| formula | space group | system | measured | theory | remark | result |
|---|---|---|---|---|---|---|
| trigonal YLuO3 | #156 | - | - | SevenNet-l3i5 (machine-learned potential) | - | incompressibility 145 GPa |
| tetragonal CdAu2GeSe4 | #121 | - | - | SevenNet-l3i5+D3(BJ) (machine-learned potential) | - | ΔHf -0.11 eV/atom |
| orthorhombic tridymite (SiO2) | #20 | - | SiO2 (amorphous, fused silica): band gap = 8.9 eV | HSE06+D3(BJ) | - | calculated bandgap 7.41 eV |
| rocksalt KBr | - | at 3 GPa | KBr (Fm-3m) at ambient pressure: band gap = 7.4 eV | DFT-LDA | - | calculated bandgap 4.71 eV |
| monoclinic GeSi2O6 | #5 | +2.4% uniaxial strain along [001], other dimensions held | - | DFT (PBE) | - | electron effective mass m* 0.55 m₀ |
| tetragonal Pt12FeMn3 | #123 | - | - | PET-OMat-S (machine-learned potential) | - | elastic modulus C44 99.65 GPa |
| hexagonal B2NP | #187 | - | - | GW (G0W0 from PBE) | - | calculated minimum vertical band gap 0.895 eV |
| trigonal Sn2GePb | #156 | -3% uniaxial strain along [0001] | - | DFT (PBE) | - | DOS within ~0.2 eV of EF 0.170 states/eV per atom; mean magnitude of the group velocity on the Fermi surface 3.928 10⁵ m/s |
| trigonal ZnCd5S3Se3 | #156 | - | - | HSE06@PBE | - | calculated minimum vertical band gap 1.488 eV |
| TaWC2 | P4/mmm | - | - | MACE-MPA-0 (machine-learned potential) | - | ΔHf -0.20 eV/atom |
| Hf3Mn2Ga3 | P63/mcm | - | - | DFT (PBE) | - | atomic volume 16.9 Å3/atom |
| LiCrMn3O8 | P-1 | - | - | DFT (PBEsol) | - | ΔHf -1.85 eV/atom |
| tetragonal ordered Sn0.1Si0.4Ge0.5 | #119 | +1% uniaxial strain along [110] | - | GFN1-xTB (tight binding) | - | strain energy 0.532 meV/atom; σ_uniaxial (tensile > 0) 0.719 GPa |
| La2O3 | P6/mmm | started as P321 | - | AM05 | doubtful: it includes the strain energy of another functional's geometry | energy per atom referenced to the P-3m1 structure 220.3 meV/atom |
| rhombohedral GaB3N2P2 | #160 | - | - | GFN1-xTB (tight binding) | - | electron effective mass m* 0.31 m₀ |
| rhombohedral ordered Sn0.375Ge0.0625Si0.5625 | #160 | - | - | DFT (PBE) | - | atomic volume 26.1 Å3/atom |
| rhombohedral HfAl2PbO6 | #155 | - | - | DFT (PBE) | - | orientationally averaged effective hole mass (harmonic average) 1.338 m₀ |
| alpha-LiFeO2-type InLiO2 | - | +3% biaxial strain in the (001) plane, other dimensions held | - | DFT (PBEsol) | - | electron effective mass m* 0.29 m₀ |
| trigonal Ag2BaO2 | #164 | - | - | DFT (PBEsol) | - | ΔHf -0.94 eV/atom |
| tetragonal Hg2SrPAs | #99 | - | - | TPSS | - | calculated bandgap 0.00 eV |
| monoclinic InScSi2O7 | #5 | - | - | DFT (PBE) | - | calculated bandgap 3.64 eV |
| HgPbSe2 | P4/mmm | on the lattice of HgPbS2 | - | r2SCAN meta-GGA | - | DOS within ~0.2 eV of EF 0.203 states/eV per atom; mean magnitude of the group velocity on the Fermi surface 8.496 10⁵ m/s |
| orthorhombic SnZnPAs | #25 | +0.5% uniaxial strain along [010] | - | PET-OMat-S (machine-learned potential) | - | atomic volume 24.8 Å3/atom |
| rhombohedral Sr2NI | #166 | - | - | HSE06@PBE | - | calculated minimum vertical band gap 2.906 eV |
| 1T-SnSe2 | P-3m1 | +1.5% uniaxial strain along [1-100] | unstrained SnSe2 (CdI2 type (C6), P-3m1): smallest direct gap = 1.62 eV (direct transition, optical absorption) | HSE06@PBE | - | calculated minimum vertical band gap 1.292 eV |
| trigonal ordered Sn0.5Si0.125Ge0.375 | #156 | +3% biaxial strain in the (0001) plane | - | GFN1-xTB (tight binding) | - | strain energy 17.54 meV/atom; mean in-plane normal stress in the tension-positive convention 3.320 GPa |
| tetragonal RuZrCa2O6 | #123 | - | - | SevenNet-0 (machine-learned potential) | without LO-TO splitting | ω_max(Γ) 741 cm^-1 |
| trigonal AlGa3In2N6 | #156 | +1.6% biaxial strain in the (11-20) plane | - | HSE06@PBE | - | calculated bandgap 1.28 eV |
| orthorhombic NiCoSi2 | #31 | - | - | DFT (PBE) | - | atomic volume 12.0 Å3/atom |
| trigonal AlGa2BN4 | #156 | - | - | DFT (PBEsol) | - | orientationally averaged effective hole mass (harmonic average) 0.610 m₀ |
| Co4TiGeO8 | Cm | - | - | PBE+U | - | magnetic moment per atom 0.86 μB/atom |
| orthorhombic Sn2Hg3Fe2 | #62 | - | - | DFT (PBE) | - | ΔHf 0.25 eV/atom |